DFT-r2SCAN gives Ti3Ga2O in P4132 a lattice constant a of 6.823 Å.
DFT-r2SCAN predicts that a La-for-Y substitution (14-fold site) in InPd4Y5 in P4/mmm, #123 (1 of 20 replaced) has a lattice constant a of 3.527 Å, a c-axis lattice parameter of 18.19 Å, an average of the 14 shortest interatomic distances from the doping site of 3.306 Å and a relative change in mean atomic volume of 0.689 %.